We ran r²SCAN+rVV10//rev-vdW-DF2 on the reaction CH3C(CH2)CH2* → CH3C(CH)CH2* + H* on Al/Rh-terminated RhAl(110) (remark: not checked against measurements) and found that its reaction energy (each species adsorbed separately) is 0.23 eV.
We ran r²SCAN+rVV10 on a 2-atom Ir cluster on bare ZrN(100) (lowest heaped or upright form) (remark: the program warned about an electronic state) and found that its shortest Ir-Ir distance within the cluster is 2.31 Å, its shortest distance to a surface N atom is 2.02 Å, its net Bader charge on the cluster is -1.22 e, its net Hirshfeld spin moment on the cluster is 1.4 μB and its adhesion energy against the free cluster frozen in this shape (positive if bound) is 6.43 eV.
When the 180° domain wall on (100) in polar orthorhombic (Pca21) ZrO2 (tetragonal motif preserved, 0.5 u.c. polar-layer shift, strains εaa = -1.5% and εbb = 0% transverse to the polarization) is calculated with r²SCAN (remark: not checked against measurements), the wall energy is 350.9 mJ/m² and the change in polarization across the wall (with oxygen staying in its cation tetrahedron) is 108.4 μC/cm².
We ran PBEsol on rescaled r²SCAN geometries on a freestanding 0.66-nm-thick (100)-oriented thin film of CoSi in P2_13 (12 atomic layers, both surfaces Co/Si-terminated and cut 1.32 Å above the next Co/Si plane, T = 300 K, transport along the higher-conductivity in-plane <100> direction) (remark: not checked against measurements; functionals differ widely on its moments) and found that its ballistic conductance per width (Fermi level shifted by -0.2 eV) is 3.50 G₀/nm, its ballistic conductance per width (Fermi level shifted by -0.1 eV) is 3.88 G₀/nm, its ballistic conductance per width (Fermi level shifted by +0.1 eV) is 4.88 G₀/nm and its ballistic conductance per width (Fermi level shifted by +0.2 eV) is 5.82 G₀/nm.
We ran r²SCAN-D4//ωB97X-D3(BJ) on the gas-phase dissociative ionization e⁻ + InMe2(NEt2) → InMe2 + NEt2⁺ (rearranged) + 2 e⁻ (remark: not checked against measurements) and found that its thermochemical threshold energy at 0 K is 7.64 eV.
We ran HSE06-D3(BJ)//r²SCAN+rVV10 on the reaction Hf(acac)3* + F* → Hf vacancy + HfF(acac)3(g) at a top Hf atom (originally bonded to 5 F and 1 O) on amorphous HfO2 with 6.7 F per nm² (1.19 nm² cell) (remark: not checked against measurements; a state may be metastable; crowded by its periodic images; one patch of a glass that a learned potential made; the surface is metastable, as it has a lower form) and found that its desorption energy of the etch product is 4.71 eV.
We ran RPBE//rev-vdW-DF2 on CH3CH(CH3)NCH adsorbed on the Al/Ni-terminated NiAl(110) surface (remark: the same calculation in rev-vdW-DF2 missed its lab check) and found that its formation energy (against CH4(g), NH3(g) and H2(g)) is 4.84 eV.
When the reaction Ir(EtCp)(chd)* → Ir(cyclo[C(CHCH3)CHCHCHCH])(chd)* + H* on Ir(211) (chd: 1,3-cyclohexadiene) is calculated with optB88-vdW//rev-vdW-DF2 (remark: this method puts whole depositions too far uphill), the reaction energy (each species adsorbed separately) is -1.23 eV.
We ran HSE on interstitial H neighboring an As-for-Si substitution in low quartz (O2Si) (net magnetization 1 μB (q = -1), 0 μB (q = -2), metastable geometry for q = -2) (remark: it has rearranged away from the named sites; one charge is never the lowest (negative U); the pair isn't bound at some charges) and found that its mass-weighted displacement ΔQ between the charge states (-1/-2) is 7.12 amu^½ Å and its largest displacement of an atom between the charge states (-1/-2) is 0.62 Å.
When CHOH* on Si-terminated t-WSi2(112) is calculated with rev-vdW-DF2 (remark: the surface itself rearranges), the shortest bond from adsorbate C to surface Si is 1.93 Å, the C-H bond length within the adsorbate is 1.10 Å, the C-O bond length within the adsorbate is 1.39 Å and the O-H bond length within the adsorbate is 0.98 Å.
We ran optB88-vdW//r²SCAN+rVV10 on the reaction O-H* + MoF6 → O-MoF5* + HF on amorphous Ta2O5 surface bearing 4.7 OH groups per nm² (1.27 nm² of surface per supercell) (remark: r2SCAN+rVV10 missed its lab check on barriers; a lower path may exist; a proton moves first, over the path's highest saddle; includes a surface proton's move; one patch of a glass that a learned potential made; other bonds change too; the slab has a lower form) and found that its activation barrier (from the adsorbed state) is 0.06 eV.
We ran ωB97M-V//ωB97X-D3(BJ) on gaseous PdI2 (name: palladium diiodide) and found that its I 5p share of the orbital emptied by vertical ionization is 81 %, its Pd 4d share of the orbital emptied by vertical ionization is 18 % and its root-mean-square radius of the orbital emptied by vertical ionization is 1.9 Å.
When a surface Ti atom (bonded to 5 O, and to O of the adsorbate; 1.5 Å below the adsorbate-free surface's top heavy atom) beside the adsorbed product of the step O-Ti(OiPr)3* + H2O → O-Ti(OH)(OiPr)2* + iPrOH (earlier: Ti(OiPr)4 binds at O-H and loses OiPr as iPrOH) on hydroxylated anatase TiO2(001) surface (4.7 terminal OH/nm²) (at a coverage of 0.78/nm²) is calculated with r²SCAN ΔSCF on r²SCAN+rVV10 geometries (remark: its lab check passed, but had no case like this; the real surface's full reconstruction is left out; its calibration, in a metal, may not carry over; the product may have lower forms; less sure for a transition metal in a compound), the core-level Ti 2p3/2 binding energy (from the vacuum level of the adsorbate-free surface, calibrated to one measured line) is 463.29 eV.
When an F atom (in F3Si; bonded to Si; one of 3 alike) of reacted SiF4 (split into F3Si (on Co) and F (on Si)) on (111)-oriented CoSi2 with a bare surface ending in the atomic planes Si, Co, Si (at a coverage of 0.91/nm²) is calculated with r²SCAN on r²SCAN+rVV10 geometries (remark: other products may be lower), the Bader charge of F (ground state) is -0.84 e, the Bader charge of F (with the core hole, counting its charge) is -0.04 e and the adsorbate's gain of Bader electrons with the core hole (which overstates the charge transfer) is 0.54.
When H⁺ formation from SnH⁺ by Sn loss in the gas phase is calculated with ωB97M-V//ωB97X-D3(BJ) (remark: not checked against measurements; an atom's spin-orbit lowering may be too small), the dissociation energy at 0 K is 8.73 eV.
We ran r²SCAN on the 13 O atoms (those within 4 Å of the defect) at an O vacancy (charge 0; the missing O was bonded to 1 In, 1 Ga and 1 Zn; nearest metals Zn at 1.7 Å, In at 1.8 Å, Ga at 2.4 Å, Zn at 2.9 Å and In at 3.2 Å) in amorphous In-Ga-Zn oxide (In:Ga:Zn = 2:1:2) (remark: not checked against measurements; a learned potential made the glass) and found that its mean initial-state O 1s binding-energy shift (relative to the same atoms without the defect) is 0.11 eV.
When Ca5Hg3 in I4/mcm (DFT-r2SCAN optimised crystal structure) is calculated with r²SCAN + Boltzmann transport with a constant relaxation time (remark: this method missed its lab check on Hall coefficients for a constant mean free path), the ordinary weak-field Hall coefficient at 295 K (negative if electron-like) (field along a) is -0.303 ×10⁻¹⁰ m³/C, the ordinary weak-field Hall coefficient at 295 K (negative if electron-like) (field along c) is -4.13 ×10⁻¹⁰ m³/C and the ordinary weak-field Hall coefficient at 295 K (negative if electron-like) (averaged over directions) is -1.58 ×10⁻¹⁰ m³/C.
We ran PBEsol ΔSCF on HSE06 geometries on an O atom (bonded to 1 H at 1.00 Å, 1 Sn at 1.97 Å and 1 Zn at 2.03 Å; bonded to the added H and Sn; 0.6 Å into the amorphous InGaZnO4 from the interface) at Sn on Ga's site with added H (charge +2; 0.5 Å into the amorphous InGaZnO4 from the interface) in a stack of all-amorphous Al2O3-on-InGaZnO4 stack (remark: atoms' shifts narrowly missed their lab check; one small model of the interface; includes a wider rearrangement of the stack; atoms move off their sites) and found that its core-level O 1s binding-energy shift (relative to the same atom without the defect) is 1.21 eV, its initial-state part of the O 1s shift (relative to the same atom without the defect) is 0.34 eV and its final-state (screening) part of the O 1s shift (relative to the same atom without the defect) is 0.87 eV.
When Al on Ga's site next to a vacancy of Ga in wurtzite GaN in P63mc (charge -1, spin 1, about C1 symmetry, nucleus: Ga with 4 N at 1.93 to 1.98 Å, 1.93 Å from the atom with the most spin) is calculated with HSE, the quadrupole coupling eQVzz/h of ⁶⁹Ga is 16.8 MHz, the field-gradient asymmetry η is 0.16, the net spin on the atom (in its Voronoi cell) is -0.006 electrons, the net s spin on the atom (in its PAW sphere) is -0.005 electrons, the net p spin on the atom (in its PAW sphere) is -0.011 electrons and the net d spin on the atom (in its PAW sphere) is 0.008 electrons.
We ran LAK on r²SCAN geometries on an O atom (neighbours Ga at 1.87 Å (which has 4 O), Ga at 1.88 Å (4 O), Zn at 2.00 Å (3 O); 3.35 Å from the defect) at an O vacancy holding one H (charge 0; as H on metal; the missing O was bonded to 2 Ga and 1 Zn; nearest metals Ga at 1.8 Å, Zn at 2.0 Å, Ga at 2.9 Å, Zn at 3.0 Å and Zn at 3.1 Å) in amorphous oxide of Ga and Zn in the atomic ratio 1:1 (remark: not checked against measurements; a learned potential made the glass; this form is never the stable one in HSE06) and found that its isotropic ¹⁷O hyperfine coupling is -65.3 MHz, its principal ¹⁷O hyperfine value (smallest in size) is -55.7 MHz, its principal ¹⁷O hyperfine value (middle in size) is -55.8 MHz and its principal ¹⁷O hyperfine value (largest in size) is -84.2 MHz.
When the ligand-exchange pathway from TaI5 + Al(C2H5)3 to Ta(C2H5)I4 + Al(C2H5)2I in the gas phase is calculated with PBE0-D3(BJ)//ωB97X-D3(BJ) (remark: not checked against measurements), the activation enthalpy at 298 K (from separated reactants, singlet path) is -43.9 kJ/mol.
We ran r²SCAN-D4//ωB97X-D3(BJ) on O⁺ fragment ion production via e⁻ + SbOF → SbF + O⁺ + 2e⁻ in the gas phase (remark: not checked against measurements) and found that its thermochemical threshold energy at 0 K is 18.43 eV.
We ran ωB97X-D3(BJ) on the gas-phase MoOF4···B(OH)(OSiH3)2 reactant complex leading to MoO(OB(OSiH3)2)F3 + HF (singlet; second reactant: a molecular model of boron's hydroxyl; surface modeled: silica) and found that its H-F distance (bond that the reaction forms) is 2.48 Å and its H-F Mayer bond order (bond that the reaction forms) is 0.00.
When an inhibitor layer of thiophene (bound by thiophene → C4H4S*) on bare (110) face of tungsten (lateral cell area 1.48 nm², 0.7 molecules per square nanometre) is calculated with r²SCAN+rVV10, the fraction of the surface covered by the molecules' van der Waals spheres is 0.22, the diameter of the widest opening is 8.6 Å and the mean height of the molecules' top atoms above the surface is 3.0 Å.